Calculated properties

Q: What does r2SCAN give for Fe2NiGa4 (I4/mmm)?
A: The net spin moment is 0.00 μB per atom.

Q: What does r2SCAN give for CaVO<sub>3</sub>F (P2<sub>1</sub>/m, monoclinic)?
A: The net spin moment is 0.00 μB per atom.

Q: What does r2SCAN give for SrCo<sub>4</sub>Al<sub>2</sub>Ge<sub>2</sub> (P4/mmm, tetragonal)?
A: The net spin moment is 0.00 μB per atom.

Q: What does r2SCAN+rVV10 give for Ta<sub>7</sub>BiP (C2/m, monoclinic)?
A: The net spin moment is 0.00 μB per atom.

Q: What does r2SCAN+U give for IrV<sub>2</sub>O<sub>5</sub> (Pm, monoclinic) (remark: the magnetic order is undecided)?
A: The net spin moment is 0.27 μB per atom.

Task: estimate the r2SCAN+rVV10 result for Pd3SnO5 (P1).
Answer: net spin moment 0.00 μB per atom

Q: What does r2SCAN+U give for SrFeSi<sub>2</sub>O<sub>6</sub> (C2/c, monoclinic)?
A: The net spin moment is 0.00 μB per atom.

Task: estimate the r2SCAN result for VNiSi2 (Pbam) (remark: the magnetic order is undecided).
Answer: net spin moment 0.00 μB per atom

Task: estimate the r2SCAN result for Y<sub>5</sub>C<sub>3</sub>P (Cmcm, orthorhombic) (remark: the magnetic order is undecided).
Answer: net spin moment 0.12 μB per atom

Task: estimate the r2SCAN+rVV10 result for MgTiTe (P3, trigonal).
Answer: net spin moment 0.04 μB per atom

Q: What does r2SCAN give for Y<sub>2</sub>MoO<sub>5</sub> (P2/m, monoclinic)?
A: The net spin moment is 0.00 μB per atom.

Q: What does r2SCAN+rVV10 give for Bi<sub>2</sub>SiTe<sub>5</sub> (C2/m, monoclinic)?
A: The net spin moment is 0.00 μB per atom.

Q: What does r2SCAN give for Tl<sub>2</sub>InTaS<sub>5</sub> (Cc, monoclinic)?
A: The net spin moment is 0.00 μB per atom.

Q: What does r2SCAN give for CuGa<sub>3</sub>O<sub>6</sub> (P-1, triclinic)?
A: The net spin moment is 0.00 μB per atom.

Q: What does r2SCAN+U give for MnNbO4 (I41md)?
A: The net spin moment is 0.67 μB per atom.

Q: What does HSE06 give for Li<sub>7</sub>Mn<sub>9</sub>Rh<sub>7</sub>O<sub>32</sub> (R3m, rhombohedral) (remark: the magnetic order is undecided)?
A: The net spin moment is 0.05 μB per atom.

Q: What does PBEsol give for FeNi2Ge3 (Pnma)?
A: The net spin moment is 0.00 μB per atom.

Q: What does HSE06 give for V4O5 (I4/m)?
A: The net spin moment is 0.00 μB per atom.

Task: estimate the r2SCAN result for BaSrCu<sub>2</sub>S<sub>3</sub> (Pmmm, orthorhombic).
Answer: net spin moment 0.00 μB per atom

Q: What does r2SCAN+rVV10 give for Cu<sub>3</sub>SiTe (P2<sub>1</sub>3, cubic)?
A: The net spin moment is 0.00 μB per atom.

Q: What does r2SCAN give for ThMnFeGa<sub>2</sub> (I-4m2, tetragonal)?
A: The net spin moment is 0.24 μB per atom.

Task: estimate the r2SCAN+U+rVV10 result for K<sub>2</sub>Fe<sub>2</sub>Cl<sub>7</sub> (Imma, orthorhombic) (remark: the magnetic order is undecided).
Answer: net spin moment 0.09 μB per atom

Q: What does r2SCAN give for Cu<sub>5</sub>InO<sub>4</sub> (I222, orthorhombic)?
A: The net spin moment is 0.00 μB per atom.

Q: What does r2SCAN give for MnIr<sub>2</sub>Ga<sub>4</sub> (R-3m, rhombohedral)?
A: The net spin moment is 0.49 μB per atom.

Task: estimate the r2SCAN result for Ba<sub>3</sub>TiN<sub>3</sub> (P6<sub>3</sub>/m, hexagonal).
Answer: net spin moment 0.00 μB per atom

Q: What does optB86b-vdW give for Cu<sub>5</sub>BeTe<sub>8</sub>Cl<sub>8</sub> (Ibam, orthorhombic) (remark: the magnetic order is undecided)?
A: The net spin moment is 0.04 μB per atom.

Task: estimate the HSE06 result for Cs6BeGe8 (Fmm2).
Answer: net spin moment 0.00 μB per atom

Q: What does r2SCAN give for NbO<sub>2</sub>F (Cc, monoclinic)?
A: The net spin moment is 0.00 μB per atom.

Task: estimate the r2SCAN+U result for ZnNi3O4 (P63/mmc).
Answer: net spin moment 0.00 μB per atom

Task: estimate the r2SCAN result for SrNiAg (Pnma, orthorhombic).
Answer: net spin moment 0.00 μB per atom

Task: estimate the r2SCAN result for Y4CoPd11 (I4/mmm) (remark: the magnetic order is undecided).
Answer: net spin moment 0.13 μB per atom

Q: What does r2SCAN+U give for LiNi3(PO4)2 (P-1)?
A: The net spin moment is 0.00 μB per atom.